DFT results

| Formula | Space group | Case | Functional | Remark | Result |
|---|---|---|---|---|---|
| Sn5Se6 | C2/m | (010) surface, 18.4 Å film | r2SCAN | - | WF 4.8 eV |
| Ba3La4O9 | R3 | P substituting for O (site 3 of 3), 1 in 18 | PBEsol+D3(BJ) | - | total spin moment per cell 1 Bohr magnetons; maximum local spin moment 0.714 Bohr magnetons |
| Sc4Ag2InAl | R-3m | (10-10) surface, 5.6 Å film | PBEsol | - | density of states within about 0.2 eV of the Fermi energy 1.111 states/eV per atom |
| HfTiWGe6 | P2 | neutral Hf vacancy, 36-atom cell, from the pure elements | r2SCAN+SOC | doubtful: it includes the strain energy of another functional's geometry | E_f 3.2 eV |
| Sc6Sn2O | Fm-3m, cubic | - | PBEsol | - | mean atomic volume 19 Å³ per atom |
| ordered W0.25Mo0.75Se2 | Imm2, orthorhombic | - | r2SCAN+rVV10 | - | lattice parameter a 3.304 Å; unit-cell parameter b 26.21 Å; cell length c 5.724 Å |
| ordered MgS0.5Te0.5 | I-42d, tetragonal | neutral Mg vacancy (V_Mg), pure-element reservoirs, 32-atom supercell | r2SCAN+SOC | doubtful: it includes the strain energy of another functional's geometry | E_f 4.3 eV |
| Zr3Te2Se | Cmcm | - | PBEsol | - | polycrystalline P-wave velocity 5.113 km/s; transverse sound velocity vt of the polycrystalline aggregate 2.962 km/s; Debye temperature from elastic constants 349.6 K |
| Sn3Te | P4/mmm, tetragonal | I incorporated on the Te sublattice (I_Te), 1-in-8 replacement | PBEsol | - | density of states within about 0.4 eV of the Fermi energy 0.472 states/eV per atom |
| CrMnAl2 | P4mm, tetragonal | (110) face, film thickness 8.2 Å | HSEsol | - | density of states within about 0.2 eV of the Fermi energy 0.203 states/eV per atom |
| Ti5In2Bi | I4/mmm, tetragonal | (100) face, film thickness 8.4 Å | LDA | - | density of states within about 0.2 eV of the Fermi energy 1.191 states/eV per atom |
| SrPt3 | R-3m, rhombohedral | neutral O interstitial (O_i), supercell of 36 atoms, under strontium-rich conditions | PBEsol | - | E_f -0.5 eV |
| Ta2W9Mo | P-3m1 | - | PBEsol | without LO-TO splitting | highest optical phonon frequency at Γ 236 1/cm |
| Mg3Gd | Fm-3m, cubic | (110) face, film thickness 5.1 Å | PBEsol | not the ground state | density of states within about 0.2 eV of the Fermi energy 1.373 states/eV per atom; spin polarisation of the electronic states near the Fermi level -31.56 %; maximum local spin moment 7.103 Bohr magnetons |
| YWC2 | Pnma | (110) surface, 5.8 Å film | WC | doubtful: it includes the strain energy of another functional's geometry | surface energy 2.6 J m-2 |
| RhPt4 | R-3m, rhombohedral | - | LDA | doubtful: it includes the strain energy of another functional's geometry | formation energy 0.0 eV atom⁻¹ |
| HfCoSi | Pnma | (010) surface, 3.8 Å film | HSE06 | doubtful: it includes the strain energy of another functional's geometry | surface energy 2.6 J m-2 |
| TiZrSeTe3 | P1, triclinic | - | r2SCAN+D3(BJ) | - | mean atomic volume 28 Å³ per atom |
| SrCa2Al | P4/mmm, tetragonal | - | SevenNet-0 (machine-learned potential) | - | elastic constant C44 11.24 GPa; Poisson's ratio νH in the Hill approximation 0.378; polycrystalline P-wave velocity 3.143 km/s; transverse sound velocity vt of the polycrystalline aggregate 1.392 km/s; Debye temperature from elastic constants 140.3 K |
| TaPd8 | I4/mmm, tetragonal | - | PET-MAD-S 1.6 (machine-learned potential) | - | formation energy -0.3 eV atom⁻¹ |
| W2MoSe2S2Te2 | Cm, monoclinic | - | LDA | doubtful: it includes the strain energy of another functional's geometry | formation energy -0.6 eV atom⁻¹ |
| Ta2Nb4CN5 | C2/m | - | r2SCAN+SOC | - | formation energy -1.2 eV atom⁻¹ |
| Sc3Ir2Cu | P4/mmm, tetragonal | neutral Ir antisite on the Sc site (Ir_Sc) (14-fold site), pure-element reservoirs, 24-atom supercell | SOGGA | doubtful: it includes the strain energy of another functional's geometry | E_f 1.9 eV |
| ZrRuIrAl | F-43m, cubic | neutral Zr vacancy (V_Zr), pure-element reservoirs, 32-atom supercell | PBEsol | - | E_f 5.0 eV |